formula	functional	remark	result
magnesium bromide (0001) [P-3m1] deposited on tin dioxide (100) [P42/mnm]	r²SCAN+rVV10 with HSE06 band edges	-	VBO (film − the substrate) 1.17 eV; CBO (film − the substrate) 3.78 eV
film of platinum(111) [Fm-3m] on LiPd(0001) [P-6m2]	r²SCAN+rVV10	-	work of separation 4.10 J/m2; minimum atom–atom distance between film and substrate 2.59 Å; junction contact potential 2.10 eV
tin(IV) fluoride (001) [I4/mmm] deposited on lead sulfide (100) [Fm-3m]	r²SCAN+rVV10 with HSE06 band edges	-	VBO (film − the substrate) -5.15 eV; CBO (film − the substrate) -0.0458 eV
potassium zinc fluoride (100) [Pm-3m] deposited on silicon(100) [Fd-3m]	r²SCAN+rVV10 with HSE06 band edges	-	VBO (film − the substrate) -4.25 eV; CBO (film − the substrate) 1.01 eV
Fd-3m TiW(110) [bcc (110)] on Fm-3m TaN(100), fit 2	r²SCAN+rVV10	-	work of separation 3.93 J/m2; minimum atom–atom distance between film and substrate 1.98 Å; junction contact potential 1.62 eV
Zn0.25Mg0.75S0.4375Te0.5625/ZnTe0.9375Se0.0625 (substrate: ZnTe(001))	HSE06 + spin-orbit coupling	-	CBO (second layer − the first layer) 0.156 eV; VBO (first layer − the second layer) -0.804 eV; calculated band gap of the first layer 2.54 eV; calculated band gap of the second layer 1.89 eV
ML α-In2Se3 (tetrahedral indium down) on a titanium(10-10) electrode	r²SCAN+rVV10	the sheet didn't stay whole	unrelaxed separation energy per unit area 6.33 J/m2; interlayer spacing at the contact 0.958 Å; contact work function 3.68 eV; change in vacuum level upon adsorption of the 2D material 1.75 eV
lanthanum oxide (0001) [P-3m1] deposited on zinc cyanamide (110) [I-42d]	r²SCAN+rVV10 with HSE06 band edges	-	VBO (film − the substrate) -0.0294 eV; CBO (film − the substrate) 0.325 eV
P42/mnm TiO2(110) on F-43m CdS(110)	r²SCAN+rVV10 with HSE06 band edges	-	VBO (film − the substrate) -1.98 eV; CBO (film − the substrate) -0.717 eV
PrMg(110) [Pm-3m] on aluminum phosphide (110) [F-43m]	r²SCAN+rVV10 with HSE06 band edges	this method failed a lab check: a barrier's change between two metals on one substrate; 4f levels left out	φ_Bn 0.551 eV; φ_Bp 1.71 eV
distrontium silicide (100) [Pnma] deposited on 4H silicon carbide (10-10)	r²SCAN+rVV10 with HSE06 band edges	-	VBO (film − the substrate) 1.24 eV; CBO (film − the substrate) -1.11 eV
film of actinium oxybromide (001) [P4/nmm] on cadmium tin phosphide (100) [I-42d]	r²SCAN+rVV10	-	work of separation 0.287 J/m2; minimum atom–atom distance between film and substrate 3.21 Å; interface dipole Δ 0.132 eV